DFT results

Formula; Symmetry; System; Method; Result
PbSnSTe; Pmmn; -; PET-OMat-S (machine-learned potential); formation energy per atom -0.40 eV per atom
NiBrI; R3m, No. 160; -1.5% biaxial strain in the (0001) plane; PBE+D3(BJ); "maximum site-projected spin moment 1.250 μ_B; strain energy per atom 3.585 meV per atom; mean in-plane stress (negative in compression) -1.533 GPa"